Computed values

CsNa2Bi (space group Pmmn) by HSE -> computed energy band gap 0.4 eV
BaSr3Ag4P2As2 (space group Cm) by PET-OMat-S (machine-learned potential) -> average volume per atom 25 Å3/atom
Hf6PtAl2 (space group P-62m), at 2 GPa by OFR2 -> average volume per atom 19 Å3/atom
orthorhombic ordered ScAgAl0.25Ga0.75 (space group Imm2, no. 44) by HSE -> average volume per atom 19 Å3/atom